First-principles data

Formula & Symmetry & Method & Remark & Reciprocal of the direction-averaged inverse hole effective mass [mₑ] \\
\hline
Sr$_{3}$BeN$_{2}$O & #123 & r2SCAN & - & 0.733 \\
K$_{2}$Au$_{2}$SeS & #26 & TASK & - & 2.132 \\
Al4PAs3 & Pm & PBEsol+D3 & - & 0.324 \\
LiH$_{3}$S$_{2}$ & #12 & PBEsol+D3 & doubtful & 1.097 \\
Pb3SnTe4 & C2/m & LAK & doubtful & 0.153 \\
In4Al2AsP5 & P3m1 & LDA & - & 0.179 \\
MgZn$_{3}$W$_{4}$O$_{16}$ & #3 & PBEsol & doubtful & 2.785 \\
MgCd2Zn3O6 & P3m1 & r2SCAN & - & 0.715 \\